[r²SCAN] cubic Sc2O3 (Ia-3), Mo on Sc's site, on the 8a site with 6 O neighbours at a mean 2.12 Å: QTAIM charge of the Mo atom with the defect in the -2 charge state = 1.22 e
[rev-vdW-DF2//r2SCAN+rVV10] bare monoclinic ZrO2(-111), reaction Zr(CF3COO)4* + 4 H* (on O) → Zr vacancy holding 4 H + Zr(CF3COO)4(g) at a top Zr atom (originally bonded to 6 O), 1.33 nm² cell (remark: not checked against measurements; a state may be metastable): energy required for desorption of the etch product = 5.58 eV
[PBEsol on HSE06 geometries] wurtzite aluminum nitride, Ca–Ti complex (Ca_Al–Ti_Al), charge +1, spin 1/2, about C1 symmetry, nucleus: Ca with 5 N at 2.16 to 2.84 Å, part of the defect, 2.21 Å from the atom with the most spin: eQV_zz/h for ⁴³Ca = 3.09 MHz, local spin population from Voronoi analysis = 0.047 electrons
[ωB97M-V//r2SCAN+rVV10] otherwise H-covered (0001) surface of 4H-SiC, reaction SiCl4(g) → SiCl3* + Cl* (dissociative adsorption) at two neighbouring top atoms (bare Si and bare Si), 0.98 nm² cell (remark: not checked against measurements; its electronic state is in doubt): E_rxn (product vs. separated reactants) = -3.23 eV
[one-shot HSE06 on r2SCAN+rVV10 orbitals and geometries] slab model of the orthorhombic Pca21 ZrO2 (011) surface (free-standing, 8 cation layers), polar axis c, at -1.5% biaxial strain, bare (remark: this method missed its lab check; it may have no barrier to the lower form; only metastable; the k-mesh can miss a band edge): ionization energy from the bulk VBM at the positive polar surface = 6.39 eV, bulk-based ionization potential (IP) of the negative polar face = 8.17 eV
[r2SCAN + Landauer transport] oxygen at the (001) twist boundary (Σ5) of fcc iridium, substituting for Ir, 2.71 solute atoms per nm² (remark: this method missed its lab check on pure metals' clean boundaries; may not be converged): additional specific resistance due to the solute = 0.199 fΩ m², Sharvin-corrected specific resistance = 0.803 fΩ m², mean probability of electron backscattering at the interface = 61.9 %, area-normalized Landauer conductance = 0.7711 ×10¹⁵ S/m²
[r²SCAN] amorphous Ga-Zn oxide (Ga:Zn = 1:1), O atom (neighbours Ga at 1.86 Å (which has 4 O), Ga at 1.86 Å (5 O), Zn at 2.21 Å (4 O), Zn at 2.27 Å (5 O); 2.61 Å from the defect) at an O vacancy (charge +2; the missing O was bonded to 2 Ga and 1 Zn; nearest metals Zn at 1.5 Å, Ga at 2.1 Å, Ga at 2.9 Å, Zn at 3.1 Å and Ga at 3.3 Å) (remark: not checked against measurements; a learned potential made the glass; includes a lasting rearrangement of the glass; without the cell's charged background, about 0.2 eV higher per unit of positive charge; with the core hole its sign may differ): initial-state chemical shift of the O 1s binding energy from its mean in the defect-free film = 0.24 eV, initial-state O 1s core-level shift (CLS) from the same atom's binding energy in the pristine structure = 0.56 eV
[optB88-vdW//rev-vdW-DF2] SiH2Br2_ads → SiHBr2_ads + H_ads on silicon-terminated Mo5Si3(110) (remark: the same calculation in rev-vdW-DF2 missed its lab check; it probably has a faster way to split; no saddle was found on the path): forward barrier on the proposed reaction coordinate, measured from the adsorbed reactant = 0.00 eV, E_a,app along the proposed path (gas-phase reactant as reference) = -1.38 eV
[r²SCAN] c-silicon, Pt–F complex (Pt_Si–F_i), in its lowest form at each charge: min eig(P_ij), elastic dipole tensor, q = -1, E_F − E_VBM = 0 (positive for expansion) = -6.2 eV, middle eigenvalue of the elastic dipole tensor, charge state -1, E_F at the valence band maximum (positive for lattice expansion) = 0.5 eV, largest elastic dipole eigenvalue at charge -1, Fermi energy at the valence-band maximum (positive if the lattice expands) = 16.9 eV
[r2SCAN on r2SCAN+rVV10 geometries] OH-terminated GaN(0001) with H2O replacing OH on one in four of the top Ga atoms, C atom (in C2H5Zn; bonded to 2 H, C and Zn) of the adsorbed product of the step O-H* + ZnEt2 → O-ZnEt* + C2H6, coverage 0.95 per nm² (remark: the slab has an unscreened polarization field; the surface is metastable, as it has a lower form; the product may have lower forms): ground-state q_Bader(C) = -0.25 e, Bader charge on C in the core-hole state, including the charge of the hole = -1.12 e, adsorbate Bader electron gain in the core-hole state (overstates charge transfer) = 0.15
[r2SCAN+rVV10 with PBEsol's Born charges and ε∞] rutile-phase TiO2 with 1 substitutional S on the O sublattice per 16-formula-unit supercell, stress-free, space group Fmm2, the ideal rutile cell's axes a ≤ b, single domain at 0 K and fixed strain (remark: this method missed its lab check; the rutile cell can't hold a distortion that may lower it; the cell is polar, so this may be a frozen ferroelectric's response; undoped rutile TiO2 comes out much too soft): smallest principal static dielectric constant ε_s,min = 45.0, second-largest eigenvalue of the total (electronic + ionic) dielectric tensor = 361, largest principal zero-frequency dielectric constant = 391
[r2SCAN on HSE06 geometries] zinc-blende SiGe, Ir substitutional on Si, an ordered alloy, charge 0, spin 1/2, about C3v symmetry, nucleus: Si with 4 Ge at 2.40 Å, 7.93 Å from the atom with the most spin, mean of 3 alike (remark: rough, as it's sensitive to the k-mesh; the isotropic part lacks core polarization): ²⁹Si a_iso = -6.37 MHz, ²⁹Si anisotropic HFCC A_aniso (A∥ = A_iso + 2A_aniso) = -1.16 MHz
[r²SCAN] wurtzite zinc oxide (P6_3mc), Mo substitutional on Zn, net spin 1 μB at charge +3 and 2 μB at charge +2 (remark: such barriers missed their lab check, and real ones can be far lower): classical barrier for hole capture at charge state +2 (configuration-coordinate diagram) = 0.08 eV
[RPBE ΔSCF on r2SCAN+rVV10 geometries] 0.25 ML O(hcp)/Ru(0001)-(2×2), F atom (bonded to Ti; one of 2 alike) of intact adsorbed TiF4, coverage 0.99 per nm² (remark: not checked against measurements; a bond of the surface opens): F 1s BE shift (after adding the work function of the surface without adsorbates, reference: F attached to Ti in TiF4 vapor) = -4.09 eV
[r2SCAN+rVV10] bare (0001) surface of hexagonal La2O3, top La atom (originally bonded to 6 O) carrying 1 acnac (the surface has 1 H on its O atoms; acnac = 4-iminopent-2-en-2-olate), 1.20 nm² cell: atomic charge of La from Bader analysis = 2.14 e, total Bader charge of the ligands = -0.80 e, La atom outward displacement = 0.15 Å, d_min(La–surface) = 2.33 Å, number of remaining La–surface bonds = 6
[ωB97M-V//r2SCAN+rVV10] EtSH adsorbed on α-quartz SiO2(10-10) with 7.6 vicinal silanols per nm², coverage 0.76 per nm², intact (remark: the same calculation in r2SCAN+rVV10 missed its lab check): adsorption energy (negative if bound) = -0.49 eV
[r2SCAN+rVV10 on r2SCAN geometries] fluorinated α-Al2O3(0001) (15.3 bridging F nm⁻²), recoil ejection of F from the surface, kick 25° from the outward normal at a random open azimuth to the F atom, which has 2 F-Al bonds to the surface and is outermost, 1.37 nm² cell at 0 K (remark: not checked against measurements): unrelaxed removal energy of neutral F (all atoms fixed) = 7.93 eV
[rev-vdW-DF2] pristine (111) facet of Ag, ordered monolayer of the phosphonic acid C12H27O3P (R-PO(OH)2 → RPO3* + H2, R = dodecyl), 3.97 molecules per nm², 2 per cell (remark: this kind of calculation missed its lab check; such tilts were far too large): average cant angle of the tails, measured from the surface normal = 46 degrees
[rev-vdW-DF2] the reaction Ti(CH3)2Cp2* → Ti(cyclo[CCHCHCHCH])(CH3)2(Cp)* + H* on Si-terminated C54-TiSi2(111) precovered with 8.8 Si per nm², 1.82 nm² cell (remark: this method missed its lab check on clean surfaces' barriers; the search may have missed a lower arrangement of the layer): transition-state energy relative to the gas-phase reactant = 0.16 eV
[HSE] As_Al near the interface of Al2O3-capped, cation-terminated In0.5Ga0.5As(001), 5.8 Å into the amorphous Al2O3 from interface 1, the upper cation-terminated (001) face of In0.5Ga0.5As against Al2O3, at a site bonded to 5 O (remark: one site in one model; one charge is only metastable; this method missed its lab check): defect transition level (+2/+1) above E_V of In0.5Ga0.5As = 0.77 eV, (+2/+1) charge transition level below the CBM of In0.5Ga0.5As = -0.25 eV, (+2/+1) charge transition level above the VBM of amorphous Al2O3 = 2.88 eV, E_C − E_t (+2/+1, a-Al2O3) = 2.55 eV
[rev-vdW-DF2] adsorbed CH2OH on Mo(110) with preadsorbed C6H6 at 1.7 per nm², 1.75 nm² cell: net QTAIM charge on the adsorbate = -0.57 e, work function shift upon adsorption = -0.10 eV, highest unscaled harmonic adsorbate frequency ω_max = 3473 cm⁻¹
[HSE06 on r2SCAN geometries] amorphous multicomponent oxide with In, Ga and Zn cations in a mole ratio of 1:2:1, O atom (bonded to 1 In and 2 Ga; 3.89 Å from the defect) at interstitial H (charge +1; as a hydroxyl; nearest metals Zn at 2.2 Å, Zn at 2.6 Å, Ga at 2.7 Å, Ga at 2.8 Å and In at 2.9 Å) (remark: such values missed their lab check; a learned potential made the glass): oxygen-17 quadrupolar coupling C_Q = 6.29 MHz
[ωB97X-D3(BJ)] protolytic ligand substitution of IrCl(CO)3(g) with HN(CH3)2(g) that produces Ir(N(CH3)2)(CO)3(g) and releases HCl(g): d(Ir-Cl) for the reacting bond of reactant 1 = 2.33 Å, Mayer bond order of the first reactant's reacting iridium–chlorine bond = 0.75, Ir partial charge in the first reactant (Hirshfeld scheme) = 0.00 e, r(H-N) for the reacting bond of reactant 2 = 1.01 Å, Mayer bond order of the reacting H-N bond in the second reactant = 0.98
[r2SCAN on r2SCAN+rVV10 geometries] bare monoclinic HfO2(-111), surface Hf atom (bonded to 6 O, and to 2 F of the adsorbate; 0.8 Å below the adsorbate-free surface's top heavy atom) beside the adsorbed product of the step WF5* → WF4* + F* (earlier: WF6 dissociates at its bond to F), coverage 0.76 per nm² (remark: the product may have lower forms): ground-state q_Bader(Hf) = 2.72 e, Bader charge on Hf in the core-hole state, including the charge of the hole = 2.87 e
[PBE0-D3(BJ)//ωB97X-D3(BJ)] post-reaction complex for the gas-phase ligand metathesis Ga(CH3)3 + BBr3 → Ga(CH3)2Br + BBr2CH3, singlet (remark: not checked against measurements): enthalpy at 298 K with respect to the infinitely separated reactants = -156.3 kJ/mol
[binary-encounter-Bethe (BEB) theory on G0W0 levels//ωB97X-D3(BJ)] gaseous SnMe(NH2), name: amido(methyl)tin (remark: not checked against measurements): total electron-impact ionization cross section Q_ion(10 eV) = 0.511 Å², total electron-impact ionization cross section Q_ion(12 eV) = 1.39 Å², total electron-impact ionization cross section Q_ion(15 eV) = 2.87 Å², total electron-impact ionization cross section Q_ion(20 eV) = 5.45 Å², total electron-impact ionization cross section Q_ion(30 eV) = 8.65 Å², total electron-impact ionization cross section Q_ion(50 eV) = 10.8 Å²
[HSE] Pb2ZrTiO6 (R3m), Ag on Ti's site, with the pure elements as reservoirs (remark: a hybrid suits this metal reservoir poorly; not checked against measurements): thermodynamically stable charge state at E_F = E_VBM + E_g/2 = -3 e, defect formation energy ΔH_D,q (q = 0, E_F = E_V) = 12.57 eV, defect formation energy ΔH_D,q (q = -1, E_F = E_V) = 12.99 eV, defect formation energy ΔH_D,q (q = -2, E_F = E_V) = 14.07 eV, defect formation energy ΔH_D,q (q = -3, E_F = E_V) = 15.35 eV
[r2SCAN-D4//ωB97X-D3(BJ)] encounter complex for gas-phase conversion of CuI and SiH(CH3)3 into CuH and SiI(CH3)3 by ligand exchange, singlet (remark: not checked against measurements): enthalpy at 298 K with respect to the infinitely separated reactants = -127.1 kJ/mol
[ωB97X-D3(BJ)] transition state of the gas-phase protolysis Ir(cod)Cp + CH3OH → Ir(CH3O)(cod) + CpH, singlet path; cod: 1,5-cyclooctadiene: length of the forming H–C bond = 1.28 Å, BO_Mayer(H–C) of the forming bond = 0.61
[GGA-PBEsol] Si surface vacancy on MoSi2(112) (C11b, Si-terminated), top atoms shifted to the lowest form found in the cut's own cell (remark: the same calculation in r2SCAN missed its lab check on pure metals' adatoms; may depend on the cell's size; this form of the face wouldn't be stable in equilibrium; may not be converged with the cell's size): Q_∥ (E_f + E_m) for diffusion parallel to [11-1], stoichiometric crystal at 300 °C = 1.97 eV, Arrhenius activation energy for diffusion (formation + migration) at right angles to [11-1], stoichiometric material at 300 °C = 1.09 eV
[r2SCAN+rVV10] shorted PbZr0.5Ti0.5O3-based FeCAP (P4mm phase, (001) orientation) with Al(001) electrodes, 16 cation planes thick, ending in (Zr,Ti)O2 below and PbO above, ordered alloy, fcc Al strained to fit the film, abrupt single-domain model, polarized toward the top interface (remark: not checked against measurements; an electrode reconstructed; carriers spilled into the film in r2SCAN+rVV10, so barriers and fields reflect a pinned band edge, not the interface): out-of-plane polarisation at the film centre normalised to the bulk value = 108 %
[HSE] a-HfO2/a-Al2O3 stack, O atom (bonded to 2 Al at 1.75 to 1.76 Å and 1 Hf at 2.11 Å; 2.4 Å from the defect's centre; 0.9 Å into the amorphous Al2O3 from the interface) at interstitial H (charge -1; 0.2 Å into the amorphous HfO2 from the interface) in a stack (remark: one small model of the interface; includes a wider rearrangement of the stack): q_IAO(O) in the ground state = -0.85 e